Within r2SCAN, a Ga atom (bonded to 4 O; to 5 O without the defect; 2.50 Å from the defect) at an O vacancy (charge +2; the missing O was bonded to 2 In and 2 Ga; nearest metals In at 2.2 Å, In at 2.5 Å, Ga at 2.5 Å, Ga at 2.6 Å and In at 3.0 Å) in amorphous In-Ga-Zn-O (In:Ga:Zn = 2:1:1) (remark: such values missed their lab check; a learned potential made the glass; includes a lasting rearrangement of the glass; the sign means little, as η is near 1) is found to have a quadrupole coupling C_Q of ⁷¹Ga of -17.5 MHz and a field-gradient asymmetry η of 0.98.
Within LAK on r²SCAN geometries, a Ga atom (bonded to 4 O at 1.82 to 1.84 Å) in amorphous In-Ga-Zn-O (In:Ga:Zn = 2:2:1) (defect-free, quenched sample 4) (remark: such values missed their lab check; a learned potential made the glass) is found to have a quadrupole coupling C_Q of ⁷¹Ga of -15.3 MHz.
Within r2SCAN, a Ga atom (bonded to 5 O at 1.87 to 2.06 Å) in underdense amorphous InGaZnO4 of density 5.53 g/cm³ (defect-free, quenched sample 1) (remark: such values missed their lab check; a learned potential made the glass; the sign means little, as η is near 1) is found to have a quadrupole coupling C_Q of ⁷¹Ga of 16.7 MHz and a field-gradient asymmetry η of 0.94.
A Ga atom (bonded to 4 O at 1.82 to 1.89 Å) in amorphous In-Ga-Zn-O (In:Ga:Zn = 1:1:2) (defect-free, quenched sample 5) was studied in r2SCAN (remark: such values missed their lab check; a learned potential made the glass), where its quadrupole coupling C_Q of ⁷¹Ga equals 17.0 MHz and its field-gradient asymmetry η equals 0.38.
A Ga atom (bonded to 5 O; 3.46 Å from the defect) at an O vacancy holding one H (charge -1; as H on metal; the missing O was bonded to 2 In, 1 Ga and 1 Zn; nearest metals In at 2.0 Å, In at 2.2 Å, Ga at 2.2 Å, Zn at 2.3 Å and Ga at 3.5 Å) in amorphous In-Ga-Zn-O (In:Ga:Zn = 1:3:2) was studied in r2SCAN (remark: such values missed their lab check; a learned potential made the glass; metals trap two of the electrons, and in HSE06 such forms are almost never as stable as charge +1), where its quadrupole coupling C_Q of ⁷¹Ga equals -14.1 MHz and its field-gradient asymmetry η equals 0.45.
Within r2SCAN, a Ga atom (neighbours O at 1.89, 1.90, 1.92 and 2.10 Å; H at 1.71 Å; nearest metal In at 3.11 Å; 1.71 Å from the defect) at an O vacancy holding one H (charge +1; as H on metal; the missing O was bonded to 3 In and 1 Ga; nearest metals Ga at 1.9 Å, In at 2.2 Å, In at 2.4 Å, In at 2.5 Å and Ga at 3.4 Å) in amorphous In-Ga-Zn-O (In:Ga:Zn = 2:1:2) (remark: such values missed their lab check; a learned potential made the glass) is found to have a quadrupole coupling C_Q of ⁷¹Ga of 7.0 MHz and a field-gradient asymmetry η of 0.76.
A Ga atom (bonded to 4 O; 1.90 Å from the defect) at an O vacancy (charge 0; the missing O was bonded to 1 In and 2 Ga; nearest metals Ga at 1.6 Å, Ga at 1.9 Å, In at 2.0 Å, Ga at 3.2 Å and In at 3.2 Å) in a-In-Ga-O (cation ratio In:Ga = 3:1) was studied in LAK on r²SCAN geometries (remark: such values missed their lab check; a learned potential made the glass), where its quadrupole coupling C_Q of ⁷¹Ga equals -27.8 MHz.
Within LAK on r²SCAN geometries, a Ga atom (bonded to 4 O; 2.69 Å from the defect) at an O vacancy (charge +2; the missing O was bonded to 2 Ga and 1 Zn; nearest metals Zn at 2.1 Å, Ga at 2.7 Å, Ga at 2.9 Å, Ga at 3.3 Å and Ga at 3.3 Å) in amorphous In-Ga-Zn-O (In:Ga:Zn = 1:2:1) (remark: such values missed their lab check; a learned potential made the glass; includes a lasting rearrangement of the glass) is found to have a quadrupole coupling C_Q of ⁷¹Ga of -23.6 MHz.
A Ga atom (neighbours O at 1.88, 1.88, 1.90 and 2.28 Å; H at 1.61 Å; nearest metal Ga at 2.97 Å; 1.61 Å from the defect) at an O vacancy holding one H (charge +1; as H on metal; the missing O was bonded to 3 Ga; nearest metals Ga at 1.8 Å, Ga at 2.2 Å, Ga at 2.4 Å, Ga at 3.3 Å and Ga at 3.5 Å) in a-Ga-Zn-O (cation ratio Ga:Zn = 5:1) was studied in LAK on r²SCAN geometries (remark: such values missed their lab check; a learned potential made the glass), where its quadrupole coupling C_Q of ⁷¹Ga equals -12.8 MHz and its field-gradient asymmetry η equals 0.53.
A Ga atom (bonded to 6 O; 3.71 Å from the defect) at an O vacancy (charge +2; the missing O was bonded to 2 In and 2 Ga; nearest metals Ga at 2.0 Å, In at 2.4 Å, In at 3.0 Å, Ga at 3.1 Å and In at 3.3 Å) in amorphous In-Ga oxide (In:Ga = 1:5) was studied in LAK on r²SCAN geometries (remark: such values missed their lab check; a learned potential made the glass; includes a lasting rearrangement of the glass), where its quadrupole coupling C_Q of ⁷¹Ga equals -12.6 MHz.
A Ga atom (bonded to 4 O; 3.76 Å from the defect) at an O vacancy (charge 0; the missing O was bonded to 2 In and 1 Ga; nearest metals Ga at 1.5 Å, In at 1.8 Å, In at 2.5 Å, Ga at 3.4 Å and Zn at 3.5 Å) in amorphous In-Ga-Zn-O (In:Ga:Zn = 3:1:2) was studied in HSE06 on r²SCAN geometries (remark: such values missed their lab check; a learned potential made the glass), where its quadrupole coupling C_Q of ⁷¹Ga equals -9.4 MHz.
Within LAK on r²SCAN geometries, a Ga atom (bonded to 4 O at 1.78 to 1.87 Å) in amorphous Ga2O3 (a-Ga2O3) (defect-free, quenched sample 4) (remark: such values missed their lab check; a learned potential made the glass) is found to have a quadrupole coupling C_Q of ⁷¹Ga of -19.0 MHz.
A Ga atom (with a share of the trapped electrons; neighbours O at 1.90, 1.98, 2.03 and 2.18 Å; nearest metal Ga at 2.53 Å; 1.55 Å from the defect) at an O vacancy holding one H (charge -1; as H on metal; the missing O was bonded to 3 Ga; nearest metals Ga at 1.4 Å, Ga at 1.6 Å, Ga at 2.2 Å, Ga at 3.4 Å and Zn at 3.4 Å) in amorphous Ga-Zn oxide (Ga:Zn = 2:1) was studied in HSE06 on r²SCAN geometries (remark: such values missed their lab check; a learned potential made the glass; metals trap two of the electrons, and in HSE06 such forms are almost never as stable as charge +1), where its quadrupole coupling C_Q of ⁷¹Ga equals -18.6 MHz and its field-gradient asymmetry η equals 0.49.
A Ga atom (bonded to 5 O at 1.86 to 2.13 Å) (the lower in coupling of 2 such) in amorphous In-Ga-Zn-O (In:Ga:Zn = 4:1:1) (defect-free, quenched sample 4) was studied in HSE06 on r²SCAN geometries (remark: such values missed their lab check; a learned potential made the glass), where its quadrupole coupling C_Q of ⁷¹Ga equals 6.4 MHz.
A Ga atom (bonded to 5 O; 3.78 Å from the defect) at an O vacancy holding one H (charge -1; as H on metal; the missing O was bonded to 2 In and 1 Ga; nearest metals In at 1.9 Å, In at 2.1 Å, Ga at 2.9 Å, In at 3.1 Å and Ga at 3.2 Å) in amorphous In-Ga-Zn-O (In:Ga:Zn = 4:2:3) was studied in r2SCAN (remark: such values missed their lab check; a learned potential made the glass; it may ionize in a larger cell; metals trap two of the electrons, and in HSE06 such forms are almost never as stable as charge +1; includes a lasting rearrangement of the glass; the sign means little, as η is near 1), where its quadrupole coupling C_Q of ⁷¹Ga equals -20.4 MHz and its field-gradient asymmetry η equals 0.94.
Within LAK on r²SCAN geometries, a Ga atom (bonded to 4 O; 2.83 Å from the defect) at an O vacancy (charge 0; the missing O was bonded to 3 Ga; nearest metals Ga at 1.4 Å, Ga at 1.6 Å, Ga at 2.1 Å, Ga at 2.8 Å and Ga at 3.4 Å) in amorphous In-Ga-Zn oxide (In:Ga:Zn = 1:4:1) (remark: such values missed their lab check; a learned potential made the glass) is found to have a quadrupole coupling C_Q of ⁷¹Ga of -14.3 MHz.
A Ga atom (bonded to 4 O at 1.81 to 1.91 Å) in amorphous In-Ga-Zn-O (In:Ga:Zn = 3:1:1) (defect-free, quenched sample 2) was studied in HSE06 on r²SCAN geometries (remark: such values missed their lab check; a learned potential made the glass), where its quadrupole coupling C_Q of ⁷¹Ga equals -15.0 MHz.
Within r2SCAN, a Ga atom (bonded to 5 O at 1.88 to 2.04 Å) (the higher in coupling of 2 such) in amorphous In-Ga oxide (In:Ga = 1:1) (defect-free, quenched sample 3) (remark: such values missed their lab check; a learned potential made the glass) is found to have a quadrupole coupling C_Q of ⁷¹Ga of 14.4 MHz and a field-gradient asymmetry η of 0.57.